First-principles data

We ran BEEF-vdW on the (110) surface of Nb2WMo (Fm-3m) (4.5 Å film) and found that its N(E) within ~0.2 eV of E_F is 1.518 states/eV per atom.
We ran rVV10 on substitutional chlorine on the selenium site (ClSe) (site 2 of 3) in monoclinic HfZrSSe3 (P2/m) (sublattice concentration 1/12) and found that its calculated largest E_g near the Fermi energy is 0.416 eV and its calculated electronic gap between occupied and empty levels is 0.000 eV.